{"compound": "MgScRh", "space_group": "I4mm, tetragonal", "method": "PET-OMat-S (machine-learned potential)", "compression modulus [GPa]": 73}
{"compound": "SrYAgSe3", "space_group": "Cmcm, orthorhombic", "method": "GGA-PBEsol", "compression modulus [GPa]": 50}
{"compound": "Ba3GaO", "space_group": "Pm-3m, cubic", "method": "GGA-PBEsol", "compression modulus [GPa]": 37}
{"compound": "TiNbN2", "space_group": "Pmma, orthorhombic", "method": "GGA-PBEsol", "compression modulus [GPa]": 318}
{"compound": "LiLu2NbO6", "space_group": "R3, rhombohedral", "method": "r²SCAN", "compression modulus [GPa]": 79}
{"compound": "Sr2AgSb", "space_group": "R-3m, rhombohedral", "method": "PET-OMat-S (machine-learned potential)", "compression modulus [GPa]": 32}
{"compound": "LaFeCo2", "space_group": "R-3m", "method": "GGA-PBEsol", "compression modulus [GPa]": 105}
{"compound": "MgLu2HfO6", "space_group": "R-3, rhombohedral", "method": "PET-OMAD-S+D3(BJ) (machine-learned potential)", "compression modulus [GPa]": 152}
{"compound": "RuAuSn4", "space_group": "P4/mmm, tetragonal", "method": "GGA-PBEsol", "compression modulus [GPa]": 95}
{"compound": "Pd2AgSn2", "space_group": "P-3m1", "method": "GGA-PBEsol", "compression modulus [GPa]": 113}
{"compound": "Ga3AlAsBi3", "space_group": "Pmm2, orthorhombic", "method": "PET-OMat-S (machine-learned potential)", "compression modulus [GPa]": 40}
{"compound": "Cu2ScAlS3Se", "space_group": "P1, triclinic", "method": "GGA-PBEsol", "compression modulus [GPa]": 63}